Crystal; Space group; Method; Result
SrAlSnH; P3m1; r²SCAN; "energy above hull 0.0 meV/atom; cohesive energy 3.29 eV/atom; density 4.34 g/cm³; formation energy with spin-orbit coupling -0.546 eV/atom"
trigonal Pu₂InBr₆; #162; HSE06; computed band gap 0.63 eV
tetragonal Al₃Au₄Cu; #139; r²SCAN; "interband ε2 (3 eV) 9.0; interband ε2 (5 eV) 3.3"
monoclinic C₁₄H₁₈BrNOS; #4; r2SCAN+rVV10; "shear modulus 4.9 GPa; Young's modulus 12.7 GPa; Poisson ratio 0.31; density 1.53 g/cm³; hydrostatic bulk modulus 10.6 GPa; universal anisotropy index 1.1"
NiRhAl2; P4/mmm; r²SCAN; "plasma frequency 5.34 eV; rms Fermi velocity 5.97 ×10⁵ m/s; resistivity times mean free path 11.1 ×10⁻¹⁶ Ω m²; lowest plasma frequency 5.02 eV; highest plasma frequency 5.50 eV; resistivity times mean free path along best axis 10.2 ×10⁻¹⁶ Ω m²"
orthorhombic BiSn₃; #71; r2SCAN+rVV10; "absorption of a small sphere in water (400 to 700 nm) 5.0 μm²/μm³; absorption of a small sphere in water (700 to 1350 nm) 1.3 μm²/μm³"
LaCoAs2; Cmmm; r²SCAN; volume 20.6 Å³/atom
KEu2I5; P21/c; r2SCAN+rVV10; "nearest neighbours (Eu–I) 3.20 Å; nearest neighbours (K–I) 3.53 Å"
trigonal Os₂RbCs₃O₈; #164; r²SCAN; net magnetic moment 0.00 μB/atom
ZnGa; Cmcm; r²SCAN; "elastic constant (C11) 127 GPa; elastic constant (C12) 39.5 GPa; elastic constant (C13) 70.0 GPa; elastic constant (C22) 132 GPa; elastic constant (C23) 55.4 GPa; elastic constant (C33) 81.9 GPa"
trigonal GaPd₆La₂; #164; r²SCAN; resistivity times mean free path along worst axis 29.4 ×10⁻¹⁶ Ω m²
monoclinic C₇H₁₃Cl₂N₃O₂; #4; r²SCAN; r2SCAN gap without the coupling 4.65 eV